antipolar Hf0.5Zr0.5O2, orthorhombic, SG 61 (Pbca), lattice-matched to the polar phase's (001) plane under 0% biaxial strain, own minimum-energy orientation, cation disorder from a single Hf16Zr16O64 SQS by r2SCAN+rVV10 => effective coordination number (ECN) of Hf 6.9, mean bond length around Hf 2.135 Å, effective coordination number (ECN) of Zr 6.8, mean bond length around Zr 2.147 Å, effective coordination number (ECN) of O 3.5, mean bond length around O 2.139 Å
orthorhombic Pca2₁ HfO2, 0% biaxial strain relative to the polar phase's (001) plane, lowest-energy orientation for this phase by r2SCAN+rVV10 => effective coordination number (ECN) of Hf 6.8, mean bond length around Hf 2.132 Å, effective coordination number (ECN) of O 3.4, mean bond length around O 2.131 Å
non-polar orthorhombic (Pbcn) HfO2 with uncompensated vacancies on 3.12% of the O sites, Hf32O62 supercell, cell shape and volume relaxed to zero stress by r2SCAN+rVV10 => effective coordination number (ECN) of Hf 5.7, mean bond length around Hf 2.079 Å, effective coordination number (ECN) of O 2.9, mean bond length around O 2.079 Å
SrTiO3–SrHfO3 perovskite superlattice with (111) orientation, P21/c symmetry, alternating blocks of 1 and 1 cation planes, mechanically free by r2SCAN+rVV10 (remark: not checked against measurements) => ECN of Hf 6, maximum displacement of hafnium atoms from their ideal sites 0.00 Å, mean bond distance around Ti 1.961 Å, smallest nearest-neighbor distance around Ti 1.960 Å, ECN of Ti 6, maximum displacement of titanium atoms from their ideal sites 0.00 Å
perovskite modification of SrHfO3, (110)-oriented film under +2% biaxial strain, Pnma phase by r2SCAN+rVV10 (remark: not checked against measurements) => ECN of Hf 6, maximum displacement of hafnium atoms from their ideal sites 0.00 Å, maximum displacement of oxygen atoms from their ideal sites 0.42 Å
antipolar orthorhombic (Pbca) HfO2 with uncompensated vacancies on 1.56% of the O sites, stress-free, Hf32O63 cell by r2SCAN+rVV10 => effective coordination number (ECN) of Hf 6.7, mean bond length around Hf 2.132 Å, effective coordination number (ECN) of O 3.5, mean bond length around O 2.130 Å
sub-stoichiometric tetragonal Hf0.5Zr0.5O2 (P42/nmc) with 3.12% uncompensated vacancies on O sites, lattice-matched to the polar phase's (111) plane under -2% biaxial strain, own minimum-energy orientation, cation disorder from a single Hf16Zr16O62 SQS by r2SCAN+rVV10 (remark: the tetragonal cell is distorted, and is tetragonal only on average; the atoms moved further after the cell was relaxed, which leaves some stress) => effective coordination number (ECN) of Hf 6.4, mean bond length around Hf 2.119 Å, effective coordination number (ECN) of Zr 6.3, mean bond length around Zr 2.144 Å, effective coordination number (ECN) of O 3.3, mean bond length around O 2.131 Å
antipolar o-Hf0.5Zr0.5O2 (Pbca) with 6.25% anion-site N doping compensated by V_O on 3.12% of O sites, zero stress, one Hf16Zr16O58N4 special quasirandom structure (SQS) by r2SCAN+rVV10 => effective coordination number (ECN) of Hf 6.5, mean bond length around Hf 2.131 Å, effective coordination number (ECN) of Zr 6.7, mean bond length around Zr 2.148 Å, effective coordination number (ECN) of O 3.4, mean bond length around O 2.137 Å